DFT results

Within PBEsol+DMFT, MoTe$_2$ (space group P$\bar{6}$m2, No. 187) is found to have a largest long-lived d-shell local moment in the paramagnetic state of 0.000 μB and a max. d-shell μ$_{inst}$ of 1.786 μB.
Within PBEsol+DMFT, PdNi$_2$InSb (space group P3m1, No. 156) (10 GPa) is found to have a largest long-lived d-shell local moment in the paramagnetic state of 0.071 μB, a max. d-shell μ$_{inst}$ of 0.967 μB and a mass enhancement m*/m of 1.215.
ordered CuS0.25Se0.25Te0.5 (space group P3m1, trigonal) was studied in PBEsol+DMFT, where its largest long-lived d-shell local moment in the paramagnetic state equals 0.027 μB, its max. d-shell μ$_{inst}$ equals 0.473 μB and its mass enhancement m*/m equals 1.015.
Within PBEsol+DMFT, Ti$_2$AgAl$_3$ (space group Cmmm, No. 65) is found to have a largest long-lived d-shell local moment in the paramagnetic state of 0.237 μB, a max. d-shell μ$_{inst}$ of 1.663 μB and a mass enhancement m*/m of 1.237.